ordered LiTa0.25Nb0.75O3 [R3], Nb on the Ta site by r2SCAN with HSE06 band edges (remark: further charges may be stable) -> ZPL position for electron capture by a center of charge +3 4.03 eV, Franck-Condon shift d_FC for capture of an electron by a center of charge +3 1.32 eV, average phonon energy ⟨ħω⟩ for electron trapping at a defect of charge +3 79 meV, lower bound on the HR factor for electron capture at charge +3 16.7, classical barrier height E_b for radiationless electron capture at defect charge +3 1.38 eV, peak emission energy E_em for electron capture at charge +3 (if radiative) 2.70 eV
zinc dibromide (ZnBr2) [I4_1/acd], Zn-site vacancy by r2SCAN+rVV10 with HSE06 band edges -> ZPL position for electron capture by a center of charge -1 2.65 eV, Franck-Condon shift d_FC for capture of an electron by a center of charge -1 1.44 eV, peak emission energy E_em for electron capture at charge -1 (if radiative) 1.21 eV, emission FWHM at 300 K for electron capture in charge state -1 0.66 eV